At the PBEsol ΔSCF on r2SCAN+rVV10 geometries level, a surface Mo atom (bonded to 10 Mo, and to C of the adsorbate; level with the adsorbate-free surface's top heavy atom; one of 6 alike) beside reacted InMe3 (split into CH3In (on Mo) and 2 × CH3 (on Mo)) on uncovered (110) face of molybdenum (coverage 0.89 per nm²) (remark: its lab check passed, but had no case like this; other products may be lower) shows a core-level Mo 3d5/2 binding energy (from the Fermi level, calibrated to one measured line) of 227.73 eV and a core-level Mo 3d5/2 binding-energy shift (relative to the substrate's own line) of -0.16 eV.